Simulation summary

Compound	Space group	System	Theory	Remark	Result
N(CH₃)₃ adlayer on the Al-terminated Al₃Ti (110) facet	-	slab cell with a surface area of 1.4 nm²	optB88-vdW//rev-vdW-DF2	not checked against measurements	average E_ads at 0.7 adsorbates/nm², negative for exothermic adsorption -1.10 eV; average E_ads at 1.4 adsorbates/nm², negative for exothermic adsorption -1.06 eV; average E_ads at 2.1 adsorbates/nm², negative for exothermic adsorption -1.01 eV
HfO₂(1̄11) (monoclinic, chlorinated surface, 9.2 Cl/nm²)	-	reaction HfH* + 3 Cl* → Hf vacancy + HfHCl3(g) at a top Hf atom (originally bonded to 4 O and 3 Cl), 1.31 nm² slab cell	RPBE//r²SCAN+rVV10	not checked against measurements; includes the strain of a crowded layer; may include a rearrangement of the surface	desorption energy of the volatile etch product -0.71 eV
gas-phase dissociative electron attachment e⁻ + Zr(OiPr) → Zr + OiPr⁻	-	-	PBE0-D3(BJ)//ωB97X-D3(BJ)	not checked against measurements; an atom's spin-orbit lowering may be too small	minimum energy thermochemically required for the reaction at 0 K 3.19 eV
antipolar HfO₂ (orthorhombic, Pbca, No. 61) with cation-site occupancies of 6.25% Al and 6.25% Sc and a compensating O-site vacancy fraction of 3.12%	-	fully relaxed, single Hf₂₈Al₂Sc₂O₆₂ SQS	r²SCAN+rVV10	-	average effective coordination number of Al 5.4; average bond length of Al 1.929 Å; average effective coordination number of Hf 6.6; average bond length of Hf 2.121 Å; average effective coordination number of Sc 6.0; average bond length of Sc 2.142 Å
Si₄₂C₁₀O₆₄ model of amorphous silicon oxycarbide containing 9 at.% carbon and no hydrogen	-	one Ne atom	transition-state theory on rev-vdW-DF2 on r²SCAN+rVV10 geometries	not checked against measurements; the glass is a bond-switching model; uncertain by an order of magnitude or more; a real film may be far more permeable; in some cells the top is approximate, as no saddle converged	5-cell median of log₁₀ permeability at 25 °C in the dilute limit, with permeability in mol·m/(m²·s·Pa) -19.0; 5-cell median of log₁₀ permeability at 200 °C in the dilute limit, with permeability in mol·m/(m²·s·Pa) -17.0; 5-cell median of log₁₀ permeability at 400 °C in the dilute limit, with permeability in mol·m/(m²·s·Pa) -16.0; 5-cell median of log₁₀ permeability at 900 °C in the dilute limit, with permeability in mol·m/(m²·s·Pa) -14.9
amorphous Ga-Zn oxide (Ga:Zn = 1:2)	-	O atom (bonded to 2 Ga and 1 Zn; 3.50 Å from the defect) at interstitial H (charge -1; as a hydroxyl; nearest metals Zn at 2.4 Å, Ga at 2.4 Å, Zn at 2.4 Å, Zn at 2.7 Å and Zn at 2.7 Å)	LAK on r²SCAN geometries	such values missed their lab check; a learned potential made the glass; metals trap two of the electrons, and in HSE06 such forms are almost never as stable as charge +1	¹⁷O QCC (C_Q) 4.65 MHz
F interstitial in amorphous In-Zn-O (In:Zn = 1:2)	-	fluoride site at q = -1, bond lengths F–Zn 2.03 Å, F–In 2.33 and 2.36 Å, Fermi level at the CBM, relative to ½F₂	HSE06	a learned potential made the glass; not checked against measurements; one site in one model	formation energy of the defect in the -1 charge state -2.80 eV
InGaZnO4	P2/m	Al on Ga's site next to interstitial O, Ga and Zn ordered in rows, charge +1, spin 1/2, about Cs symmetry, nucleus: O with 1 O at 1.31 Å, 1 Al at 1.95 Å and 1 In at 2.36 Å, part of the defect and with the most spin	r²SCAN on HSE06 geometries	the sign means little, as η is near 1	¹⁷O nuclear quadrupole coupling e²Qq/h -13.5 MHz
clean TiN(100) surface	-	reaction HexSH → SH* + C6H13* (HexSH = hexanethiol), supercell area 1.16 nm², p_gas = 10 Pa	transition-state theory on optB88-vdW//r²SCAN+rVV10	r2SCAN+rVV10 missed its lab check on sticking probabilities; crowded by its periodic images; with estimated vibrations	log10(k/s⁻¹) from the adsorbed state at 250 °C 3.6
amorphous Si3N4 with 4.3 NH2 and 4.3 NH per nm²	-	surface N atom (bonded to N and 2 Si; 4.0 Å below the adsorbate-free surface's top heavy atom) beside reacted XeF2 (split into Xe (with no bond to the surface) and 2 × F (on Si)), coverage 0.86 per nm²	HSE06 ΔSCF on r²SCAN+rVV10 geometries	its lab check passed, but had no case like this; one small patch, and a learned potential made the glass; the surface is metastable, as it has a lower form; other products may be lower	N 1s XPS peak position on a binding-energy scale zeroed at the adsorbate-free surface's vacuum level and calibrated with one measured line 402.24 eV; ΔBE(N 1s) vs. the substrate peak 1.17 eV
peroxide defect formed by hole self-trapping (charge state +2) in amorphous In-Ga-Zn-O (In:Ga:Zn = 1:2:1)	-	residing within a few Å of an O atom with states at the top of the valence band, original first shell: Ga at 1.78 Å, Zn at 1.96 Å, In at 2.02 Å	HSE06	a learned potential made the glass; not checked against measurements, and a related check on crystals missed; one site in one model; includes a lasting rearrangement of the glass	(2+/0) CTL below the CBM 1.69 eV; (2+/0) CTL above the VBM 1.05 eV
a 3-atom Ru cluster on monolayer WSe2	-	lowest form found, unreacted with the surface	PBEsol	the same calculation in r2SCAN+rVV10 missed its lab check	−E_form per atom of the adsorbed cluster, relative to isolated adatoms (positive = stable) 1.02 eV; formation energy per atom relative to the bulk metal 3.68 eV; Eb/n relative to isolated gas-phase atoms (positive = bound) 4.09 eV
the aqueous cleavage of the Si-N bond of Si(NH2)2(OH)-NH2 (a cluster model of silicon nitride) by HF2⁻	-	3 further explicit waters, etchant at 1 mol/L, associative path	ωB97M-V/SMD//B3LYP-D4	this method missed its lab check; ωB97M-V's Si-N barriers are far below those from measured etch rates	Gibbs energy of activation at 25 °C taken as the largest increase from the reactants or any preceding minimum 33.9 kJ mol⁻¹; lg(k/s⁻¹) per bond from Eyring theory at 25 °C and c(etchant) = 1 mol/L 6.9; log k2 (Eyring, per bond, k2 in M⁻¹ s⁻¹, 25 °C, infinite dilution) 6.9
SiH₂F₂ adsorbate on a Mo/Si-terminated (110) slab of tetragonal MoSi₂	-	-	rev-vdW-DF2	this method missed its lab check on binding energies	Gibbs adsorption energy within the harmonic approximation at 200 °C and 10 Pa -0.08 eV; Gibbs adsorption energy within the harmonic approximation at 300 °C and 10 Pa 0.17 eV; Gibbs adsorption energy within the harmonic approximation at 400 °C and 10 Pa 0.42 eV
a-InGaZnO (In:Ga:Zn = 1:1:2)	-	Ga atom (bonded to 4 O; 3.52 Å from the defect) at interstitial H (charge -1; as H on metal; nearest metals Zn at 1.7 Å, Ga at 1.7 Å, Zn at 2.9 Å, Zn at 3.0 Å and In at 3.3 Å)	HSE06 on r²SCAN geometries	such values missed their lab check; a learned potential made the glass; usually not the lowest form at this charge; includes a lasting rearrangement of the glass	⁷¹Ga quadrupole coupling constant (C_Q) 8.1 MHz
H-covered In₀.₅Ga₀.₅P(001)-2×2	-	reaction GaCH3(g) + H* → GaH(CH3)* (insertion in a surface bond) at a surface P atom, each dimer carrying one hydrogen atom, supercell area 1.28 nm²	transition-state theory on RPBE//r²SCAN+rVV10	not checked against measurements; one random arrangement of the alloy	log10 of the gas-surface reaction rate in s⁻¹ per free site at a reactant gas pressure of 1 Torr and 400 °C -1.1; log10 of the gas-surface reaction rate in s⁻¹ per free site at a reactant gas pressure of 1 Torr and 550 °C -0.5; log10 of the gas-surface reaction rate in s⁻¹ per free site at a reactant gas pressure of 1 Torr and 700 °C 0.0
gas-phase reaction ZrCl(NMe2)3 → Zr(NMe2)3 + Cl	-	-	a collision-limit estimate on ωB97M(2)//PBE0-D3(BJ)	not checked against measurements	log10 of an upper bound on the high-pressure rate constant in s⁻¹ at 200 °C -41.3; log10 of an upper bound on the high-pressure rate constant in s⁻¹ at 300 °C -31.1; log10 of an upper bound on the high-pressure rate constant in s⁻¹ at 400 °C -24.0
amorphous Ga₂O₃	-	O atom (bonded to 3 Ga; 3.08 Å from the defect) at an O vacancy holding one H (charge -1; as H on metal; the missing O was bonded to 3 Ga; nearest metals Ga at 1.8 Å, Ga at 1.9 Å, Ga at 2.4 Å, Ga at 3.3 Å and Ga at 3.6 Å)	r²SCAN	such values missed their lab check; a learned potential made the glass; metals trap two of the electrons, and in HSE06 such forms are almost never as stable as charge +1	¹⁷O QCC (C_Q) 6.15 MHz; asymmetry parameter η of the electric field gradient tensor 0.24
methylated amorphous SiO2 (a model of SiOCH), with 2.8 Si-CH3 and 1.4 OH per nm²	-	reaction OH* + BuSH → SBu* + H2O (BuSH = butanethiol), 1.45 nm² cell	ωB97M-V//r²SCAN+rVV10	r2SCAN+rVV10 missed its lab check on barriers; one patch of a glass that a learned potential made; the slab may have a lower form	barrier height measured from the adsorbed state 1.82 eV; ΔE‡ relative to the separated reactants 1.05 eV
monoclinic HfO₂(010) film with W(110) top and bottom electrodes and 5.6 × 10¹⁴ cm⁻² of extra oxygen	-	Hf atom (bonded to 6 O at 1.98 to 2.38 Å; 3.5 Å from the defect's centre; 3.0 Å into the monoclinic HfO2(010) from the electrode's outer plane) at Cl on O's site (2.1 Å into the monoclinic HfO2(010) from the electrode's outer plane) in a stack	LAK ΔSCF on r²SCAN geometries	atoms' shifts narrowly missed their lab check; one small model of the interface; includes a wider rearrangement of the stack; atoms move off their sites; a final state screened by an electron from the metal, up to 1 eV under the poorly screened one; the oxide's binding energies are probably too high	Hf 4f binding energy relative to gas-phase HfF₄ (solid referenced to the Fermi level, gas to the vacuum level) -8.42 eV
layered hexagonal (held flat) ZnO with Sr on 4.17% of the cation sites	-	stress-free, one quasi-random Zn46Sr2O48 cell	LDA	not checked against measurements	unit-cell edge length a 3.400 Å; c 4.459 Å
gaseous Ir(MeCp)	-	name: (methylcyclopentadienyl)iridium	B2GP-PLYP-D3(BJ)//ωB97X-D3(BJ)	not checked against measurements	vertical IP 6.29 eV; AIE 6.13 eV; vertical electron affinity (VEA) 0.98 eV; adiabatic electron affinity (EA_a) 1.11 eV; vertical photodetachment energy of the anion 1.21 eV
gas-phase reaction V(SH)4 → V(SH)3 + SH	-	-	CCSD(T)//PBE0-D3(BJ)	not checked against measurements; a large T1 diagnostic	bond dissociation enthalpy at 298 K 267.1 kJ mol⁻¹
Si(OSiH₃)₃–CH₃ + HF₂⁻(aq) (Si–C cleavage, low-k SiCOH cluster model)	-	1 M etchant, 3 more waters treated explicitly, associative channel	ωB97M-V/C-PCM//B3LYP-D4	this method missed its lab check	free energy of the pre-reaction complex with respect to the isolated reactants at 25 °C 38.3 kJ mol⁻¹; Gibbs energy of activation Δ‡G for TS1 measured from the isolated reactants (formation of the Si-F bond, 25 °C) 62.3 kJ mol⁻¹; free energy ΔG of the reaction intermediate referenced to infinitely separated reactants (adduct, 25 °C) 56.0 kJ mol⁻¹; ΔG‡(TS2) with respect to the separated reactants for Si–C scission with H transfer at 25 °C 171.1 kJ mol⁻¹; Gibbs free energy of the product complex relative to the separated reactants at 25 °C -84.8 kJ mol⁻¹
thermal ALD of NbSi2 on Si-terminated NbSi2(10-12) from Nb(CH3)3Cl2, then Si2Cl6, then H2	-	doses: 10 Pa for 2 s then 100 Pa for 10 s then 100 Pa for 10 s, with 5 s purges	a mean-field microkinetic model on optB88-vdW//rev-vdW-DF2 (worse than guessing on published processes)	this model missed its lab check; the model has no sink for the precursor's carbon, so any that stays limits growth; some by-products' volatility is assumed; saturation is unsure, as dense layers rebuild the surface; etching, with solid C favoured; that may be false, as this functional puts deposition too far uphill; the amount may depend on the film's assumed reach; etching may be this functional's error	net Nb GPC at 400 °C -1.9 atoms/nm²; net Si GPC at 400 °C -3.9 atoms/nm²
aqueous Si-Si cleavage reaction between HF and the SiH(OH)₂-SiH₃ cluster model of silicon	-	1 M etchant, 3 more waters treated explicitly, associative channel	ωB97M-V/C-PCM//B3LYP-D4	this method missed its lab check; the change with temperature is unreliable	lg(k/s⁻¹) per bond from Eyring theory at 80 °C and c(etchant) = 1 mol/L 0.3
the gas-phase dissociative ionization e⁻ + OsI3 → OsI2 + I⁺ + 2 e⁻	-	-	CCSD(T)//ωB97X-D3(BJ)	not checked against measurements; includes a large, rough spin-orbit shift	minimum energy thermochemically required for the reaction at 0 K 12.29 eV
the gas-phase reaction AlH2(SiH3) → AlH + SiH4	-	-	transition-state theory on ωB97M-V//PBE0-D3(BJ)	not checked against measurements	base-10 logarithm of the high-pressure limiting rate constant (in s⁻¹) at 200 °C -7.4; base-10 logarithm of the high-pressure limiting rate constant (in s⁻¹) at 300 °C -3.9; base-10 logarithm of the high-pressure limiting rate constant (in s⁻¹) at 400 °C -1.5
reaction Ru(tmm)(CO)3(g) + 6 Al(C2H5)3(g) → RuAl6(s) + CH3C(CH2)CH3(g) + 10 C2H4(g) + 8 C2H6(g) + 3 CO(g)	-	tmm: trimethylenemethane	r²SCAN+rVV10//rev-vdW-DF2	this method missed its lab check, putting depositions too far uphill	reaction energy from total electronic energies 2.29 eV; Gibbs free energy of reaction at 200 °C and 1 bar partial pressure of each gas -7.45 eV; Gibbs free energy of reaction at 300 °C and 1 bar partial pressure of each gas -9.34 eV; Gibbs free energy of reaction at 400 °C and 1 bar partial pressure of each gas -11.18 eV
vacancy-compensated La-doped ZrO₂ (monoclinic, P21/c) with 6.25% La on cation sites and 1.56% vacancies on O sites	-	epitaxially strained to the (001) plane of the polar phase at -2% biaxial strain, in its own lowest-energy orientation, single Zr₃₀La₂O₆₃ SQS	HSE06 on r²SCAN+rVV10 geometries	not checked against measurements	theoretical E_gap (counting any defect levels) 5.06 eV
Cu	Fm3̄m	W-S pair (W on Cu's site and S on Cu's site), supercell size 108 sites, actual separation 5.02 Å, lattice-site separation 5.05 Å, 1 shared neighboring host atom	RPBE on rescaled r²SCAN geometries	the same calculation in r2SCAN missed its lab check on indium's pairs in Cu and Ag; the interaction reaches far, so further shells and periodic images may matter	E_bind (> 0 attractive, < 0 repulsive) 0.141 eV
isolated neutral Al–P atom pair	-	lowest state found, referenced to the free atoms	scalar-relativistic CCSD(T)	not checked against measurements	interaction energy ΔE_int at 0.4 Å 953.0 eV; interaction energy ΔE_int at 0.45 Å 737.4 eV; interaction energy ΔE_int at 0.5 Å 549.8 eV; interaction energy ΔE_int at 0.6 Å 308.5 eV; interaction energy ΔE_int at 0.7 Å 183.3 eV; interaction energy ΔE_int at 0.8 Å 115.3 eV